| formula | system | theory | remark | (+1/0) charge transition level above the VBM of amorphous HfO2 [eV] |
|---|---|---|---|---|
| an O vacancy near the interface of amorphous HfO2 on amorphous SiO2 | 2.7 Å into the amorphous HfO2 from interface 1 | TASK | one site in one model; the same calculation in HSE06 missed its lab check | 3.73 |